DFT results

[rev-vdW-DF2] bare Cu(111), ordered monolayer of the phosphonic acid C11H25O3P (R-PO(OH)2 → RPO3H* + ½ H2, R = undecyl) (remark: not checked against measurements; a small difference, which magnifies errors): incremental reaction energy per added molecule (3.64 → 4.55 nm⁻², negative if exothermic) = -2.2 eV, incremental reaction energy per added molecule (4.55 → 5.21 nm⁻², negative if exothermic) = -2.1 eV
[optB88-vdW//r2SCAN+rVV10] bare (110) face of molybdenum, inhibitor layer of butylamine (bound by BuNH2 → C4H10N* + ½ H2), 1.54 nm² cell (remark: r2SCAN+rVV10 missed its lab check on layers' densities and losses): ΔE_rxn per added molecule, 3.9 → 4.6 nm⁻² = -1.68 eV, ΔE_rxn per added molecule, 4.6 → 5.2 nm⁻² = -1.14 eV, ΔE_rxn per added molecule, 5.2 → 5.9 nm⁻² = -1.37 eV, ΔE_rxn per added molecule, 5.9 → 6.5 nm⁻² = 0.18 eV
[r2SCAN+rVV10 on rev-vdW-DF2 geometries] clean (0001) facet of α-phase Al2O3, ordered monolayer of the sulfonic acid C10H5F17O3S (R-SO3H → RSO3* + H*, R = 1H,1H,2H,2H-perfluorodecyl, H* on a surface anion) (remark: not checked against measurements; a small difference, which magnifies errors; at one density or more, a surface atom has sunk, which raises the work function, and another form may be as low): incremental reaction energy per added molecule (2.04 → 2.56 nm⁻², negative if exothermic) = -2.9 eV
[r2SCAN+rVV10 on rev-vdW-DF2 geometries] W(110) (clean surface), ordered monolayer of the alcohol C4H10O (R-OH → RO* + ½ H2, R = butyl) (remark: not checked against measurements; a small difference, which magnifies errors): incremental reaction energy per added molecule (3.54 → 4.04 nm⁻², negative if exothermic) = -1.6 eV, incremental reaction energy per added molecule (4.04 → 4.72 nm⁻², negative if exothermic) = -1.0 eV
[r2SCAN+rVV10] bare Ru(0001), inhibitor layer of butanoic acid (bound by nPrCOOH → C4H7O2* + ½ H2), 1.57 nm² cell (remark: this method missed its lab check on layers' densities and losses): ΔE_rxn per added molecule, 4.4 → 5.1 nm⁻² = -1.81 eV, ΔE_rxn per added molecule, 5.1 → 5.7 nm⁻² = -1.54 eV, ΔE_rxn per added molecule, 5.7 → 6.3 nm⁻² = -1.64 eV, ΔE_rxn per added molecule, 6.3 → 7 nm⁻² = 0.73 eV
[rev-vdW-DF2] α-quartz SiO2(0001) surface with a geminal silanol density of 9.7 nm⁻², ordered monolayer of the silanetriol C12H12O3Si (O-H* + R-Si(OH)3 → O-Si(OH)2R* + H2O, R = biphenyl-4-yl) (remark: not checked against measurements; the silanes aren't cross-linked; a small difference, which magnifies errors; at one density or more, includes a rearrangement of the surface): incremental reaction energy per added molecule (3.25 → 4.87 nm⁻², negative if exothermic) = -0.4 eV
[r2SCAN+rVV10 on rev-vdW-DF2 geometries] WO3(001) (monoclinic, clean surface), ordered monolayer of the alcohol C8H18O (R-OH → RO* + H*, R = octyl, H* on a surface anion) (remark: not checked against measurements; a small difference, which magnifies errors; at one density or more, protons moved, so the layer isn't quite the equation's product): incremental reaction energy per added molecule (1.84 → 3.69 nm⁻², negative if exothermic) = -1.9 eV
[r2SCAN+rVV10 on rev-vdW-DF2 geometries] HfO2(-111) (monoclinic, clean surface), ordered monolayer of the alcohol C18H38O (R-OH → RO* + H*, R = octadecyl, H* on a surface anion) (remark: not checked against measurements; a small difference, which magnifies errors; at one density or more, protons moved, so the layer isn't quite the equation's product): incremental reaction energy per added molecule (2.29 → 4.58 nm⁻², negative if exothermic) = -2.8 eV